DFT results

Task: estimate the DFT (r2SCAN) result for the (110) surface of Mg4YPt5 [P4/mmm] (9.4 Å film).
Answer: mean distance to the nearest neighbour 2.710 Å, distance between the film's outermost nuclei 7.676 Å and shortest distance between two atoms 2.632 Å